Simulation summary

DFT (r2SCAN) run on C54 TiSi2 with Sb substituted on Si sites at the (011) twin boundary, most stable site, one solute atom per 1.13 nm², with a the shortest axis and c the longest finished: shortest Sb-Ti distance from the solute = 2.65 Å, shortest Sb-Si distance from the solute = 2.69 Å, Bader charge of the antimony solute = -0.63 e, V_Voronoi of the Sb solute = 16.0 Å3